Crystal  Space group  Case  Method  Remark  Result  experiment
1T-PtSe2  P-3m1  -0.75% biaxial strain in the (0001) plane  PBE+D3(BJ)  -  DOS within ~0.2 eV of EF 0.239 states/eV per atom; mean Fermi speed 4.665 10⁵ m/s; total energy per atom referenced to zero strain 1.347 meV atom⁻¹; average in-plane stress (tensile positive) -1.464 GPa  -
theta-Ni2Si  P63/mmc  -  PBE  doubtful: it includes the strain energy of another functional's geometry  formation enthalpy -0.48 eV per atom  Ni2Si (anti-PbCl2 type, low-temperature form, Pnma): formation enthalpy = -132 kJ/mol (298 K)
AlGaIn₂O₆  P6̄m2  uniaxial strain ∥ [0001]: +1.6%, transverse dimensions constant  MACE-MPA-0+D3(BJ) (machine-learned potential)  -  total energy per atom referenced to zero strain 2.520 meV atom⁻¹; σ (uniaxial, tension positive) 4.341 GPa  -
SnSiO₄  Cmmm  under 3 GPa  PBE  -  directionally averaged hole effective mass (harmonic mean) 1.396 m₀  -
WTaCN  Cm  +4.5% strain applied along the [010] axis  PBE  doubtful: it includes the strain energy of another functional's geometry  total energy per atom referenced to zero strain 22.87 meV atom⁻¹  -
molybdenum ditelluride  -  free-standing 2D crystal  RPBE  without LO-TO splitting  highest optical phonon frequency at Γ 280 cm^-1  -
Ga₃Al₃K₂  R3m  -  PBEsol  -  mass density 3.517 g/cc; average nearest-neighbor distance 2.830 angstrom; a-axis length 5.071 angstrom; c-axis lattice parameter 23.42 angstrom; average nearest-neighbor distance at the 14-coordinate Al site 3.254 angstrom  -
TaTiS4  -  sheet  PBEsol  -  net magnetic moment μ 0.11 Bohr magnetons per atom  -